Computed values

Calculations on Mn₂PtNi₅ [P4/mmm] (-2% uniaxial strain along [100]) with PBEsol yield a density of states within about 0.2 eV of the Fermi energy of 1.078 states/eV per atom, a spin polarisation of the electronic states near the Fermi level of 12.99 %, a highest spin moment of any atom of 3.218 μ_B, a strain energy of 2.527 meV per atom and an applied uniaxial stress (σ > 0 for tension) of -3.416 GPa.
With PET-OMAD-S (machine-learned potential), we obtain for BaBrI [F4̄3m] (at 4 GPa) a cell volume per atom of 36.5 Å^3/atom.
Calculations on SmLaRh2Pt2 [Imm2] (+3% biaxial strain in the (001) plane, other dimensions held) with PBE yield a total magnetic moment per atom of 0.95 μB/atom.
With PBEsol, we obtain for SrCaCo₂O₅ [Pmmm] a lattice parameter along the a axis of 3.582 Å, a lattice parameter b of 5.367 Å, a unit-cell edge length c of 5.393 Å, a ρ_calc of 5.215 g/cc, an average nearest-neighbor distance ⟨d_NN⟩ of 1.983 Å and a shortest center-to-vertex distance in the O coordination polyhedron of 1.791 Å.